DFT results

Crystal; System; Functional; Remark; Result
InGaZnO4 (amorphous, quench rate = 270 K/ps); "In atom (with a share of the trapped electrons; neighbours O at 2.15, 2.16, 2.27, 2.34 and 2.37 Å; nearest metal Ga at 2.60 Å; 2.34 Å from the defect) at an O vacancy holding one H (charge -1; as H on metal; the missing O was bonded to 1 In, 1 Ga and 2 Zn; nearest metals Ga at 1.9 Å, Zn at 2.1 Å, In at 2.3 Å, Ga at 2.4 Å and Zn at 2.5 Å)"; DFT (r2SCAN); "such values missed their lab check, which had only other elements; a learned potential made the glass; metals trap two of the electrons, and in HSE06 such forms are almost never as stable as charge +1"; "quadrupole coupling C_Q of ¹¹⁵In 256 MHz; field-gradient asymmetry η 0.65"
amorphous InGaZnO_x (In/Ga/Zn molar ratio 10/1/1); "In atom (neighbours O at 2.01, 2.04 and 2.07 Å; H at 1.77 Å; nearest metal Ga at 3.32 Å; 1.77 Å from the defect) at an O vacancy holding two H (charge +2; as one H on metal and a hydroxyl; the missing O was bonded to 3 In; nearest metals In at 1.8 Å, In at 2.3 Å, In at 2.3 Å, In at 3.2 Å and In at 3.6 Å)"; DFT (r2SCAN); "such values missed their lab check, which had only other elements; a learned potential made the glass"; "quadrupole coupling C_Q of ¹¹⁵In -62 MHz; field-gradient asymmetry η 0.76"
amorphous InGaZnO_x (In/Ga/Zn molar ratio 1/1/2); In atom (bonded to 6 O at 2.11 to 2.32 Å), defect-free, quenched sample 4; r²SCAN with semicore states; "such values missed their lab check, which had only other elements; a learned potential made the glass"; quadrupole coupling C_Q of ¹¹⁵In 195 MHz
amorphous In-Ga-Zn oxide (In:Ga:Zn = 2:1:2); "In atom (bonded to 5 O; 3.26 Å from the defect) at interstitial H (charge +1; as a hydroxyl; nearest metals Zn at 2.5 Å, Zn at 2.6 Å, In at 2.8 Å, Zn at 2.9 Å and Zn at 3.0 Å)"; DFT (r2SCAN); "such values missed their lab check, which had only other elements; a learned potential made the glass"; "quadrupole coupling C_Q of ¹¹⁵In -97 MHz; field-gradient asymmetry η 0.67"
amorphous InGaZnO_x (In/Ga/Zn molar ratio 2/1/1); "In atom (bonded to 5 O; 3.26 Å from the defect) at interstitial H (charge -1; as H on metal; nearest metals Zn at 1.7 Å, Zn at 1.8 Å, In at 2.1 Å, In at 3.1 Å and In at 3.3 Å)"; LAK on r²SCAN geometries; "such values missed their lab check, which had only other elements; a learned potential made the glass; usually not the lowest form at this charge"; quadrupole coupling C_Q of ¹¹⁵In 338 MHz
amorphous InGaZnO_x (In/Ga/Zn molar ratio 3/1/2); "In atom (neighbours O at 2.04, 2.15, 2.16 and 2.29 Å; H at 1.85 Å; nearest metal In at 3.22 Å; 1.85 Å from the defect) at an O vacancy holding one H (charge +1; as H on metal; the missing O was bonded to 2 In, 1 Ga and 1 Zn; nearest metals In at 2.0 Å, In at 2.2 Å, Ga at 2.3 Å, Zn at 2.9 Å and Ga at 3.3 Å)"; LAK on r²SCAN geometries; "such values missed their lab check, which had only other elements; a learned potential made the glass"; "quadrupole coupling C_Q of ¹¹⁵In 163 MHz; field-gradient asymmetry η 0.38"
amorphous InGaO_x (In/Ga = 1/1); "In atom (bonded to 5 O; 3.07 Å from the defect) at interstitial H (charge -1; as a hydroxyl; nearest metals Ga at 2.3 Å, In at 2.5 Å, In at 2.8 Å, In at 3.1 Å and In at 3.4 Å)"; DFT (r2SCAN); "such values missed their lab check, which had only other elements; a learned potential made the glass; metals trap two of the electrons, and in HSE06 such forms are almost never as stable as charge +1; includes a lasting rearrangement of the glass"; "quadrupole coupling C_Q of ¹¹⁵In -325 MHz; field-gradient asymmetry η 0.81"
amorphous InGaO_x (In/Ga = 3/1); "In atom (bonded to 6 O; 3.67 Å from the defect) at an O vacancy holding one H (charge -1; as H on metal; the missing O was bonded to 3 In and 1 Ga; nearest metals Ga at 1.3 Å, In at 1.7 Å, In at 2.6 Å, In at 2.6 Å and In at 3.7 Å)"; HSE06 on r²SCAN geometries; "such values missed their lab check, which had only other elements; a learned potential made the glass; metals trap two of the electrons, and in HSE06 such forms are almost never as stable as charge +1; the sign means little, as η is near 1"; quadrupole coupling C_Q of ¹¹⁵In 158 MHz
amorphous In-Zn oxide (In:Zn = 1:1); In atom (bonded to 6 O at 2.05 to 2.26 Å), defect-free, quenched sample 4; LAK on r²SCAN geometries; "such values missed their lab check, which had only other elements; a learned potential made the glass"; quadrupole coupling C_Q of ¹¹⁵In -194 MHz
amorphous InZnO_x (In/Zn = 1/2); "In atom (bonded to 5 O; 3.93 Å from the defect) at an O vacancy holding one H (charge +1; as H on metal; the missing O was bonded to 1 In and 3 Zn; nearest metals Zn at 1.6 Å, Zn at 2.3 Å, In at 2.3 Å, Zn at 2.9 Å and Zn at 3.6 Å)"; HSE06 on r²SCAN geometries; "such values missed their lab check, which had only other elements; a learned potential made the glass; includes a lasting rearrangement of the glass"; quadrupole coupling C_Q of ¹¹⁵In -160 MHz
amorphous InGaZnO_x (In/Ga/Zn molar ratio 2/1/3); "In atom (bonded to 5 O and 1 H; to 6 O without the defect; 2.28 Å from the defect) at an O vacancy holding one H (charge +1; as H on metal; the missing O was bonded to 2 In, 1 Ga and 1 Zn; nearest metals In at 2.1 Å, In at 2.3 Å, Ga at 2.3 Å, Zn at 3.0 Å and Zn at 3.4 Å)"; LAK on r²SCAN geometries; "such values missed their lab check, which had only other elements; a learned potential made the glass; the sign means little, as η is near 1"; quadrupole coupling C_Q of ¹¹⁵In -263 MHz
amorphous In2O3; "In atom (neighbours O at 2.04, 2.11, 2.11, 2.14 and 2.17 Å; nearest metal In at 3.10 Å; 2.07 Å from the defect) at an O vacancy (charge +2; the missing O was bonded to 3 In; nearest metals In at 2.1 Å, In at 2.1 Å, In at 2.3 Å, In at 3.5 Å and In at 3.6 Å)"; LAK on r²SCAN geometries; "such values missed their lab check, which had only other elements; a learned potential made the glass; includes a lasting rearrangement of the glass"; "quadrupole coupling C_Q of ¹¹⁵In 184 MHz; field-gradient asymmetry η 0.58"
amorphous InZnO_x (In/Zn = 1/3); In atom (bonded to 6 O at 2.11 to 2.38 Å), defect-free, quenched sample 2; DFT (r2SCAN); "such values missed their lab check, which had only other elements; a learned potential made the glass"; "quadrupole coupling C_Q of ¹¹⁵In 229 MHz; field-gradient asymmetry η 0.61"